According to r2SCAN+rVV10 shifted to the HSE06 gap, C26H26Br2CuN6O2S2 in #2 has a refractive index at 589 nm (at 52° from a) of 1.69, a refractive index at 589 nm (at 42° from a) of 1.85 and a refractive index at 589 nm (at 37° from b) of 2.01.